| compound | space group | system | method | remark | result |
|---|---|---|---|---|---|
| ZrRuSiN | #160 | - | PET-OMat-S (machine-learned potential) | doubtful: it relaxed to a cell whose proportions differ from the given one's by over 8%; without LO-TO splitting | ω_max(Γ) 507 cm⁻¹ |
| ScInN2 | #123 | - | LDA | - | bulk modulus 202 GPa |
| NbAlN2 | #164 | biaxially strained by -2.4% in the (0001) plane | r2SCAN | - | electronic DOS in a window of about ±0.2 eV centered on the Fermi energy 0.213 states/eV per atom; E_strained − E_unstrained 24.43 meV atom⁻¹; mean in-plane normal stress in the tension-positive convention -17.79 GPa |
| lithium niobite (LiNbO2) | - | biaxially strained by +0.5% in the (0001) plane | MACE-MPA-0 (machine-learned potential) | without LO-TO splitting | ω_max(Γ) 528 cm⁻¹ |
| WTeO6 | #99 | - | PBEsol | without LO-TO splitting | ω_max(Γ) 991 cm⁻¹ |
| Ni2GeSi | #4 | biaxially strained by -0.5% in the (001) plane | PET-MAD-S 1.6 (machine-learned potential) | doubtful: it relaxed to a cell whose proportions differ from the given one's by over 8% | E_strained − E_unstrained 0.263 meV atom⁻¹; mean in-plane normal stress in the tension-positive convention -0.620 GPa |
| PbSiC2 | #156 | biaxially strained by -2% in the (0001) plane | PBEsol | - | E_strained − E_unstrained 13.11 meV atom⁻¹; mean in-plane normal stress in the tension-positive convention -7.693 GPa |
| Cs2KCr2F9 | #194 | - | PBE+U | - | lattice parameter a 6.199 angstrom; lattice parameter c 15.62 angstrom |